Simulation summary

* ceria (CeO2) (Fm-3m), Rh on Ce's site: r2SCAN with HSE06 band edges (remark: a further charge may be stable) lowest stable charge state -3 e
* Ta2N (P-31m), platinum impurity atoms dissolved, rich limits set by the pure elements or spontaneous vacancies, ignoring other compounds: PBEsol on r2SCAN geometries (remark: the same calculation in r2SCAN missed its lab check; this route is in doubt) equilibrium activation energy Q for diffusion via Ta vacancies in the Ta-rich limit, measured from its lowest-energy site 5.86 eV, equilibrium activation energy for diffusion by the Ta vacancy mechanism, relative to its most stable site (N-rich limit) 4.28 eV
* hexagonal La2O3 (P-3m1), Si on La's site next to Si on La's site, charge 0, C1 but nearly Cs symmetry, local vibrational mode: the 3rd highest of 6: r²SCAN (remark: its lab check passed, but had no case like this) harmonic frequency shift Δω of the defect with a ³⁰Si–³⁰Si pair relative to ²⁸Si–²⁸Si -12.7 cm^-1
* bare β-Si3N4(0001), C atom (in C2F3; bonded to 2 F and C, and to Si of the surface) of reacted hexafluorobutadiene (split into C2F3 (on N and Si), C2F2 (on N and Si) and F (on Si)), coverage 0.67 per nm²: PBEsol ΔSCF on r2SCAN+rVV10 geometries (remark: not checked against measurements; the surface is metastable, as it has a lower form; other products may be lower; less sure, as electrons probably drifted into a level that the hole pulls down) C 1s XPS chemical shift referenced to the C atom bonded to C and 2 F in the free C4F6 molecule -1.48 eV
* the gas-phase ligand exchange AlH2Cl + BH3 → AlH3 + BH2Cl: r2SCAN-D4//ωB97X-D3(BJ) (remark: not checked against measurements) enthalpy change from reactants to products at 298 K 64.0 kJ mol⁻¹
* FeF3(01-12) (5-fold-coordinated site), top Fe atom (originally bonded to 5 F) carrying 1 Br (the surface has 1 F fewer), 1.33 nm² cell: r2SCAN+rVV10 (remark: a state may be metastable) Bader atomic charge of Fe 2.02 e, outward atomic displacement of Fe 0.14 Å, minimum bond length of the Fe atom to the surface 1.90 Å, CN of Fe to the surface (remaining bonds, excluding ligands) 5
* In-Ga-Zn oxide (amorphous, 2:1:1 metal atomic ratio), O atom (of those within 4 Å) whose 1s level changes most at an O vacancy (charge +2): r2SCAN with half a core hole (remark: such values missed their lab check; a learned potential made the glass; some sites aren't minima in HSE06; some sites include a lasting rearrangement of the glass) mean shift of the O K-edge absorption onset for the 3 sites coordinated by 2 In and 2 Zn, relative to the same atom in the defect-free structure -0.26 eV, mean shift of the O K-edge absorption onset for the 3 sites coordinated by 3 In and 1 Ga, relative to the same atom in the defect-free structure -0.20 eV, O K-edge NEXAFS onset shift from the defect-free reference at the same atom, averaged over 6 sites with 1 In, 1 Ga and 1 Zn nearest neighbors -0.23 eV, ⟨ΔE_centroid⟩ (O K-edge XAS, same atom with defect minus without, mean over 34 sites) -0.14 eV, O K-edge absorption centroid shift relative to the same atom without the defect, minimum over 34 sites -0.60 eV, ΔE_centroid (O K-edge XAS, same atom with defect minus without, max over 34 sites) 0.62 eV
* C (Fd-3m), Mg on C's site next to a vacancy of C, charge -1, spin 3/2, about C2h symmetry, nucleus: C with 4 C at 1.49 to 1.55 Å, 1.49 Å from the atom with the most spin, mean of 4 alike: DD-PBE0 on HSE06 geometries (remark: the ground state is unsure) ¹³C isotropic hyperfine parameter a_iso -4.88 MHz, anisotropic ¹³C HFC A_aniso (A∥ = A_iso + 2A_aniso) 0.42 MHz, ∫(ρ↑ − ρ↓) dV over the atom's Voronoi cell -0.004 electrons
* 4H-SiC, substitutional Mg impurity at the Si site paired with interstitial H, in its lowest form at each charge: r²SCAN (remark: not checked against measurements) lowest eigenvalue of the elastic dipole tensor in charge state 0 (positive for lattice expansion) 10.2 eV, intermediate eigenvalue of the elastic dipole tensor in charge state 0 (positive for lattice expansion) 12.9 eV, largest principal value of the elastic dipole tensor in charge state 0 (positive for lattice expansion) 19.0 eV
* Ru(10-10) with 1.1×10¹⁴ F/cm² on its terrace, etch step *RuF4 + *F → RuF5(g) (the Ru is an adatom, and takes F from the terrace), 0.92 nm² cell: r2SCAN+rVV10 (remark: not checked against measurements; its electronic state is in doubt; other bonds change too; r2SCAN+rVV10's magnetism here may be an artefact; the open-shell product is less sure) E_rxn to the isolated products 6.43 eV, E_des(product) 6.40 eV
* bare tetragonal SrTiO3(001), TiO2-ended, ordered monolayer of the amine C8H19N (R-NH2 → RNH2*, R = octyl), 4.95 molecules per nm², 3 per cell: rev-vdW-DF2 (remark: this kind of calculation missed its lab check) z_max(molecules) − z_max(uncoated surface), excluding H atoms 10.9 Å
* a-In-Ga-O (cation ratio In:Ga = 3:1), H atom (neighbours In at 1.80 Å (which has 4 O), In at 2.04 Å (5 O); nearest O at 2.54 and 2.55 Å) at interstitial H (charge -1; as H on metal; nearest metals In at 1.8 Å, In at 2.0 Å, Ga at 2.9 Å, In at 3.1 Å and In at 3.3 Å): r²SCAN (remark: such values missed their lab check, which had only other elements; a learned potential made the glass; usually not the lowest form at this charge) C_Q(²H) 0.044 MHz, ηQ 0.56
* a-In-Zn-O (cation ratio In:Zn = 1:2), O atom (bonded to 2 In and 2 Zn at 1.99 to 2.16 Å) (the higher in coupling of 2 such), defect-free, quenched sample 3: r²SCAN (remark: such values missed their lab check; a learned potential made the glass) nuclear quadrupole coupling constant C_Q of ¹⁷O 2.42 MHz, ηQ 0.47
* wurtzite GaN (P63mc), Li on Ga's site next to Zn on Ga's site, charge -1, spin 1, about Cs symmetry, nucleus: Ga with 4 N at 1.90 to 1.95 Å, 1.95 Å from the atom with the most spin, mean of 2 alike: PBEsol on HSE06 geometries ⁶⁹Ga quadrupole coupling constant 14.7 MHz, ∫(ρ↑ − ρ↓) dV over the atom's Voronoi cell -0.001 electrons
* otherwise H-covered Si(110), band of the bend of SiH bonded to Ge and two Si (2 modes per cell) beside the reacting site before the step AsH3(g) → AsH2* + H* (at two bonded surface atoms (bare Ge and bare Ge)), 1.3 nm² cell: PBEsol (remark: not checked against measurements) IR band intensity per simulation cell (electric field along the surface normal) 1.1 km/mol
* zinc-blende BP (F-43m), interstitial Ar: DD-RSH-CAM nearest-neighbor Ar-B distance (charge state +1) 1.81 Å, nearest-neighbor Ar-B distance (charge state 0) 1.90 Å